DFT results

* β-Si3N4(0001) with NH2 and NH coverages of 6.0 and 6.0 nm⁻², band of the Si-N stretch of NH2 bonded to Si (mixed with the motion of the slab's own bonds; 4 modes per cell) at the reacting site before the step N-H* + MoF6 → N-MoF5* + HF, computational cell 1.5 nm² in area: r2SCAN+rVV10 mean length of the bonds involved in the stretch 1.728 Å, Cartesian spring constant between the bonded atoms along the internuclear axis 20.2 eV/Å², band composition (share of the assigned motion) 61 %
* amorphous SiO2 with 4.1 OH/nm², band of the symmetric Si-Cl stretch of Cl bonded to Si (mixed with the skeletal bend at SiH bonded to two Cl and O; one mode per cell) at the reacting site after the step O-H* + SiHCl3 → O-SiHCl2* + HCl, computational cell 1.5 nm² in area: DFT-PBEsol (remark: one small patch, and a learned potential made the glass; the product may have lower forms) mean length of the bonds involved in the stretch 2.058 Å
* otherwise H-passivated Si(001)-(2×1) surface, band of the Ge-H stretch of GeH bonded to Ge and two Si (2 modes per cell) at the reacting site after the step Cl* + H* → HCl(g) (with one atom from each of two neighbouring top atoms that aren't dimerised (GeH-Cl and GeH-H); each site atom also has an outer H), computational cell 2.4 nm² in area: DFT-PBEsol (remark: the product may have lower forms) mean length of the bonds involved in the stretch 1.546 Å